Simulation summary

A Ti–H defect pair (Ti(Hf)–Hᵢ) in ferroelectric orthorhombic HfO₂ (charge +2, spin 1/2, about C1 symmetry, nucleus: H with 1 O at 0.97 Å, 1 Ti at 2.33 Å and 1 Hf at 2.48 Å, part of the defect, 3.38 Å from the atom with the most spin) was studied in DD-PBE0 on HSE06 geometries (remark: the electron may be partly the host's own), where its A_iso(¹H) equals -0.13 MHz, its axial component b of the ¹H hyperfine tensor (with A∥ = a + 2b) equals 1.68 MHz and its local spin population from Voronoi analysis equals 0.000 electrons. Within DFT-PBEsol, diffusion of Co-site Pt via Co vacancies in hcp Co (path: the lowest for long-range travel) (remark: a rival form or path lies close; the same calculation in RPBE missed its lab check) is found to have a lowest principal value of the migration dipole tensor, P_saddle − ⟨P_ground⟩ with the ground state averaged over its orientations (positive when it dilates the lattice) of -6.0 eV, a middle principal value of the elastic dipole difference between the transition state and the orientational average of the ground state, positive for expansion of -0.5 eV and a largest principal value of the saddle-point elastic dipole tensor relative to the orientationally averaged ground-state dipole tensor (positive for lattice expansion) of 9.0 eV. A C atom (bonded to 3 H and As; one of 3 alike) of intact adsorbed AsMe3 on pristine Cu(111) (adsorbed at an areal density of 1.14/nm²) was studied in RPBE ΔSCF on r2SCAN+rVV10 geometries (remark: not checked against measurements; the hole is probably overscreened in this small cell), where its core-level C 1s binding-energy shift (relative to C bonded to 3 H and As in gaseous AsMe3, after adding the adsorbate-free surface's work function) equals -0.68 eV. Within DFT (r2SCAN), Sn interstitial in a-W₆₄B₂₀N₁₆ (initially placed in the largest voids and relaxed, averaged over sites) (remark: a learned potential made the glass) is found to have a net Bader charge on Sn in the relaxed resting position of 0.17 e, an atoms-in-molecules (AIM) volume of Sn at its stable site of 18.2 Å^3, a magnetic moment on Sn at its relaxed site of 0 Bohr magnetons and a dNN of Sn at its relaxed site of 2.60 Å. Within ωB97M-V//r2SCAN+rVV10, the ligand transfer F* + BBr3 → Br* + BFBr2, which hands Br to a top Al atom (originally bonded to 6 F) on 6-coordinate surface site on α-AlF₃(01-12) (1.92 nm² surface cell) (remark: r2SCAN+rVV10 missed its lab check on barriers) is found to have a reaction barrier with respect to the adsorbed reactant of 0.57 eV, a TS energy relative to separated reactants of -0.57 eV and a barrier for the reverse step, starting from the adsorbed products of 0.86 eV. Substitutional Au on the Ga site (AuGa) in GaAs (charge +1, spin 3/2, about C3v symmetry, nucleus: Au with 4 As at 2.51 to 2.53 Å, part of the defect and with the most spin) was studied in DD-PBE0 on HSE06 geometries (remark: the ground state is unsure), where its local spin population from Voronoi analysis equals 0.409 electrons. rutile-phase TiO₂ containing 1 Sc and 1 V in place of Ti atoms per 16 formula units (energetically most favorable arrangement found, stress-free monoclinic cell (Cm), referred to ideal rutile axes with a ≤ b) was studied in PBEsol on r2SCAN+rVV10 geometries (remark: not checked against measurements), where its mean Born effective charge Z*aa of Ti equals 6.15 e, its mean titanium dynamical effective charge along the b axis equals 6.15 e, its average dynamical effective charge of titanium in the c direction equals 7.46 e, its mean Born effective charge Z*aa of V equals 6.35 e, its mean vanadium dynamical effective charge along the b axis equals 6.35 e and its average dynamical effective charge of vanadium in the c direction equals 6.68 e. Within ωB97M-V//r2SCAN+rVV10, the reaction O-AlBr2* + H2O → O-AlBr(OH)* + HBr (co-reactant's ligand exchange; following O-H* + AlBr3 → O-AlBr2* + HBr; the grafted Al is bonded to one O and two OH of the surface) on hydroxylated α-Al₂O₃(0001) with 15.3 bridging OH/nm² (1.37 nm² surface cell) (remark: not checked against measurements) is found to have an energy of adsorption before reaction, with negative values for bound states of -0.74 eV. atomic B adsorbed on Rh(111) precovered with 23.5 B per nm² (1.57 nm² cell) was studied in rev-vdW-DF2 (remark: this method missed its lab check on clean surfaces; the surface itself rearranges; the layer has a lower arrangement that the search missed; the search may have missed a lower arrangement of the layer), where its formation energy with BH₃(g) and H₂(g) as reference states equals -1.53 eV. Within HSE06 ΔSCF on r2SCAN geometries, a hydroxyl's O at an O vacancy holding two H (charge +2) in amorphous In2O3 (remark: a learned potential made the glass; without the cell's charged background, about 0.2 eV higher per unit of positive charge) is found to have an O 1s ⟨ΔEb⟩ over 7 sites (zero at the mean O binding energy of the film without defects) of 1.99 eV, an O 1s binding energy minus its mean over O atoms in the defect-free film, lowest of 7 sites of 1.48 eV and a ΔBE(O 1s) relative to the O mean in the defect-free film (max of 7 sites) of 2.68 eV. An O atom (bonded to C and Ti, and to Ir of the surface; one of 3 alike) of intact adsorbed Ti(OiPr)4 on pristine Ir(111) (adsorbed at an areal density of 0.63/nm²) was studied in PBEsol ΔSCF on r2SCAN+rVV10 geometries (remark: not checked against measurements), where its core-level O 1s binding-energy shift (relative to O bonded to C and Ti in gaseous Ti(OiPr)4, after adding the adsorbate-free surface's work function) equals 0.71 eV. [Ti(H₃SiO₄)(H₂O)₅]2+ (solvent: water) (octahedral, doublet, ligand bound by 1 O, protonated at O ×3; ligand, in any protonation state: silicate) was studied in ωB97M-V/SMD//B3LYP-D4 with no outer waters, where its Ti–O(ligand) Wiberg bond index equals 0.89, its lowest Ti–H2O bond order (Wiberg) equals 0.30 and its maximum Ti–OH₂ Wiberg bond index equals 0.37. Within HSE06 on r2SCAN geometries, an O atom (bonded to 4 Zn; 2.57 Å from the defect) at an O vacancy holding two H (charge 0; as two H on metals; the missing O was bonded to 4 Zn; nearest metals Zn at 2.0 Å, Zn at 2.1 Å, Zn at 2.4 Å, Zn at 2.8 Å and Zn at 2.9 Å) in amorphous GaZnO_x (Ga/Zn = 1/5) (remark: such values missed their lab check; a learned potential made the glass; includes a lasting rearrangement of the glass) is found to have an oxygen-17 quadrupolar coupling C_Q of 2.41 MHz. Within r2SCAN+rVV10//rev-vdW-DF2, the CO₂* → CO* + O* elementary reaction on Si-terminated NiSi₂ ((111) facet) with a CO precoverage of 7.8 per nm² (surface cell area 1.15 nm²) (remark: the same calculation in rev-vdW-DF2 missed its lab check on clean surfaces' barriers; the layer has a lower arrangement that the search missed; the barrier may be too high, as the path starts above the reactants' lowest state; the surface itself rearranges; the layer rearranges into a higher form than its reference, and a lower one may exist; the layer is metastable) is found to have a ΔΔE_TS (covered − clean, each vs. gas phase) of 0.24 eV. The reaction Si-O + H2S → Si-SH + H-O of one molecule with one Si-O bond in organosilicate glass (SiCOH) with one methyl group to each Si (modelled as Si22C22O33H66) (at one 1.61 Å bond picked as typical, with the attacked Si bonded to 3 O and 1 C, and the leaving O to 2 Si at an angle of 149° to the bond) was studied in r2SCAN+rVV10 (remark: the glass is a bond-switching model), where its ΔZPE of the pre-reaction complex (vs. free molecule + bare glass) equals 0.04 eV and its ZPE-corrected minus uncorrected reaction energy (both measured from the free gas and the empty glass) equals 0.12 eV. Within LAK on r2SCAN geometries, an In atom (bonded to 5 O; 2.66 Å from the defect) at an O vacancy holding two H (charge +2; as one H on metal and a hydroxyl; the missing O was bonded to 3 In and 1 Ga; nearest metals In at 2.1 Å, Ga at 2.2 Å, In at 2.2 Å, In at 2.5 Å and In at 3.4 Å) in amorphous In-Ga oxide (In:Ga = 3:1) (remark: such values missed their lab check, which had only other elements; a learned potential made the glass) is found to have a QCC C_Q for In-115 of 284 MHz.